1. rock salt magnesium oxide, Co substitutional on Mg (Co_Mg), minimum-energy configuration at every charge state: HSEsol (remark: the supercell may bias an open shell's anisotropy; not checked against measurements) isotropic principal value of the elastic dipole (positive if it expands the crystal) (charge -1, Fermi level at the valence band top) 3.2 eV